DFT results

pair of neutral Mn and In atoms in vacuum, lowest state found, E(AB) − E(A) − E(B) by scalar-relativistic MP2 (remark: not checked against measurements) → potential energy of interaction with the atoms 0.3 Å apart 7878.6 eV, potential energy of interaction with the atoms 0.35 Å apart 5303.9 eV, potential energy of interaction with the atoms 0.4 Å apart 3703.8 eV, potential energy of interaction with the atoms 0.45 Å apart 2676.0 eV, potential energy of interaction with the atoms 0.5 Å apart 1973.0 eV, potential energy of interaction with the atoms 0.6 Å apart 1058.3 eV